Q: What does rev-vdW-DF2 give for Mo(CH3)Cl2 adsorbed on the Mo(110) surface (remark: some starts fell apart, so it may be short-lived)?
A: The longest Mo-Cl bond length in the adsorbate is 2.56 Å.